| crystal | system | method | remark | core-level C 1s binding-energy shift (relative to C bonded to 2 H, N and C in gaseous Hf(NEtMe)4) [eV] |
|---|---|---|---|---|
| SiO2 (amorphous, 4.1 surface OH per nm²) | C atom (bonded to 2 H, N and C; C-N 1.46 Å, C-C 1.52 Å; one of 3 alike) of intact adsorbed Hf(NEtMe)4, coverage 0.69 per nm² | PBEsol ΔSCF on r2SCAN+rVV10 geometries | not checked against measurements; one small patch, and a learned potential made the glass; the surface is metastable, as it has a lower form; at best metastable, as a reacted form is lower | 0.01 |